{"formula": "ZnHg2Te3", "sg": "Imm2", "xc": "HSE06", "net magnetization [μB/atom]": 0.00}